crystal & symmetry & case & functional & remark & magnetization M [μB/atom] & measured \\
\hline
VGeO4 & P-421m & 2 + 2 superlattice & DFT-r2SCAN & - & 0.17 & - \\
tetragonal Mn$_2$NiCuBi$_2$ & P-4m2 & - & SCAN & - & 1.50 & - \\
hexagonal Y$_2$Fe$_2$CuNi$_6$Pt & P-6m2 & m/n superlattice, m = 1, n = 1 & DFT-r2SCAN & - & 0.68 & - \\
rutile VO$_2$ & - & - & DFT (LDA) & - & 0.32 & - \\
MnFeS2O8 & C2/m & 1 + 1 superlattice & LDA+U & - & 0.75 & - \\
Mn6Zn2CN & P4/mmm & - & DFT (LDA) & - & 0.85 & - \\
orthorhombic MnFe$_2$Ni & Pmmm & - & vdW-DF-cx & - & 2.01 & - \\
monoclinic Fe$_2$CoNi$_2$ & Cm & - & DFT-r2SCAN & - & 1.78 & - \\
L21 VCo$_2$Sn & - & - & DFT-PBEsol & - & 0.74 & saturation moment per atom = 0.3 μB (L2_1) \\
tulameenite (FePt$_2$Cu) & - & - & RPBE & not the ground state & 1.01 & - \\
Cd2MnNiS4 & P3m1 & 2 + 2 superlattice & DFT (LDA) & - & 0.71 & - \\
orthorhombic Fe$_2$PtPd & Pmmm & - & rSCAN & - & 1.72 & - \\
tetragonal TiVCo$_4$Sn$_2$ & P4/mmm & m/n superlattice, m = 1, n = 1 & LDA (VWN) & - & 0.53 & - \\
trigonal WVSeSTe$_2$ & P3m1 & m/n superlattice, m = 1, n = 1 & PBE+D3(BJ) & - & 0.14 & - \\
tetragonal TiCrN$_2$ & P4/mmm & m/n superlattice, m = 1, n = 1 & DFT-PBEsol & - & 0.59 & - \\
tetragonal Fe$_2$PtNi & P4/mmm & - & LAK & - & 1.77 & - \\
hexagonal NiFe$_2$Co & P-6m2 & - & RPBE & - & 1.84 & - \\
orthorhombic TiVO$_4$ & Pnc2 & - & DFT-PBEsol & - & 0.17 & - \\
cubic ZrAlFe$_4$ & F-43m & m/n superlattice, m = 1, n = 1 & SCAN & - & 1.15 & - \\
orthorhombic FeCoPt$_4$Ni$_2$ & Pmmm & m/n superlattice, m = 2, n = 2 & DFT (LDA) & - & 0.83 & - \\
LaCeBr6 & P-6 & - & DFT-PBEsol & - & 0.12 & - \\
trigonal FeCoPd & P3m1 & - & PW91 & - & 1.55 & - \\
orthorhombic MnFeW$_2$Si$_4$ & Pmc2$_1$ & m/n superlattice, m = 2, n = 2 & r2SCAN+rVV10 & - & 0.42 & - \\
monoclinic Mn$_2$Fe$_2$Pt$_2$CoNi & Pc & m/n superlattice, m = 2, n = 2 & DFT (LDA) & - & 1.66 & - \\
monoclinic PdRuCo$_8$ & P2/m & m/n superlattice, m = 1, n = 1 & DFT-PBEsol & - & 1.35 & - \\
VSSe & - & free-standing 2D crystal, bilayer, parallel stacking, Se over V & DFT (LDA) & - & 0.00 & - \\
SrCaCo2O4 & P4/mmm & 1 + 1 superlattice & revTPSS & - & 0.50 & - \\
TiCrCoNiSb2 & R3m & 1 + 1 superlattice & DFT-PBEsol & - & 0.50 & - \\
trigonal MnFeNi$_2$Ge$_2$ & P-3m1 & m/n superlattice, m = 1, n = 1 & DFT-r2SCAN & - & 1.07 & - \\
WMoCo6 & P-6m2 & - & RPBE & - & 0.24 & - \\
FeI$_2$ & - & free-standing 2D crystal, parallel bilayer, I-on-I stacking & DFT (LDA) & - & 1.33 & - \\
orthorhombic MnFe$_3$Ni$_3$Co & Pmm2 & m/n superlattice, m = 2, n = 2 & r2SCAN+rVV10 & - & 1.95 & - \\